Formula & Space group & Method & Result \\
\hline
chalcomenite (CuSeO3·2H2O) & - & r2SCAN & me*[001] 3.7 m_e; a-axis electron effective mass 20 m_e; electron effective mass along the b axis 23 m_e \\
Rb3Tl3SnO8 & R-3m & r²SCAN with spin–orbit coupling & spin splitting of the valence band 0.00 meV; spin-splitting coefficient αVB 0.00 eV Å; spin-orbit-induced spin splitting in the conduction band 0.00 meV; conduction-band spin-splitting constant α 0.00 eV Å \\